Computed values

With HSE, we obtain for a (11-20)-oriented trigonal InSiO3 surface [P-31m] (film 7.1 angstroms in thickness) a computed band-gap energy of 3.75 eV.
With r²SCAN, we obtain for substitutional zinc on the cobalt site (next to 9 Co and 3 Rh) in trigonal AgCo2Rh [P3m1] (1 out of 18) (remark: doubtful: the cells may differ in a second way, such as a distortion that only some of them made, so their differences needn't come from the stated change) a substitution energy E_sub of -0.24 eV.
Calculations on cubic AuPt4Sc [F-43m] with HSE yield a mean atomic volume of 17.0 Å3/atom.
Calculations on orthorhombic NiAlMoW5 [Pmm2] with HSE yield a computed band-gap energy of 0.00 eV.
With HSE, we obtain for tetragonal MgRbAs [P4/nmm] a computed band-gap energy of 1.76 eV.
With r²SCAN, we obtain for substitutional rhodium on the iridium site in cubic IrFe4Cr [F-43m] (1 out of 4) a DOS near EF (about ±0.4 eV) of 0.806 states/eV per atom, a DOS spin polarization near EF of 39.86 %, a total spin magnetic moment of the cell of 60.7 Bohr magnetons and a maximum atom-resolved spin moment of 3.145 Bohr magnetons.
Calculations on substitutional arsenic on the silicon site in tetragonal Co4Mn3Si [I4/mmm] (1 out of 4) with GGA-PBEsol yield a substitution energy E_sub of 1.12 eV.
Calculations on substitutional aluminum on the beryllium site in tetragonal Tl2BeGeTe4 [I-42m] (1 out of 4) with DFT-LDA yield a computed maximum gap around the Fermi energy of 0.356 eV and a computed HOMO-LUMO energy gap ΔEHL of 0.000 eV.
With HSE12s, we obtain for a (010)-oriented orthorhombic GeSiCSn surface [Pmm2] (film 13.2 angstroms in thickness) a workfunction of 4.20 eV.
Calculations on a neutral rhodium-site vacancy (10-fold site) in orthorhombic Sn2Rh2Cu [Pmma] (30-atom host supercell, chemical potentials taken from the elemental phases) with PET-OMAD-S (machine-learned potential) yield a formation enthalpy of 0.79 eV.
With r²SCAN, we obtain for substitutional osmium on the iron site (next to 4 Hf and 4 Zr) in tetragonal ordered Hf0.75Zr0.25Fe [P4/mmm] (1 out of 16) a substitution energy E_sub of -1.21 eV.
With r2SCAN+D3(BJ)-ATM, we obtain for a neutral osmium-site vacancy in cubic OsRb2F6 [Fm-3m] (36-atom supercell) a DOS near EF (about ±0.4 eV) of 0.278 states/eV per atom, a DOS spin polarization near EF of 81.51 %, a total spin magnetic moment of the cell of 8 Bohr magnetons and a maximum atom-resolved spin moment of 1.660 Bohr magnetons.
Calculations on Ti2TaSi6 [C222] with r²SCAN yield a DOS near EF (about ±0.4 eV) of 0.293 states/eV per atom.
Calculations on the (110) surface of Ru2CoNi2Al5 [P4/mmm] (4.2 Å film) with GGA-PBEsol yield a surface energy per unit area of 2.31 J m-2.
With HSE, we obtain for the (010) surface of Nb5V [C2/m] (20.4 Å film) a workfunction of 4.68 eV.
With HSE, we obtain for a (100)-oriented tetragonal CoZrSi surface [P4/nmm] (film 9.3 angstroms in thickness) a DOS near EF (about ±0.2 eV) of 0.394 states/eV per atom.